CaGe₂Br₆ (No. 166) / rVV10 / volume 30.7 Å³ per atom